First-principles data

Formula; Symmetry; Functional; Result; lab value
orthorhombic UO2(OH)2·H2O; Pnc2, No. 30; r2SCAN+rVV10; "mass density 4.74 g cm⁻³; signed distance to the hull of all other phases (positive above) 28 meV atom⁻¹; cohesive energy Ec 4.87 eV per atom"; UO3(H2O)2 (schoepite, Pbca): density 4.83 g/cm³ (X-ray density)
tetragonal BeSiO2F2; P-421m, No. 113; rev-vdW-DF2; formation enthalpy -2.97 eV per atom; -
triclinic Cu2SnBr2Cl4; P1, No. 1; HSE06; calculated band gap 2.02 eV; -
hexagonal LaAuGe; P-6m2, No. 187; r2SCAN; "mass density 9.36 g cm⁻³; signed distance to the hull of all other phases (positive above) 30 meV atom⁻¹; cohesive energy Ec 4.69 eV per atom; DOS at the Fermi level 0.61 per eV per atom"; -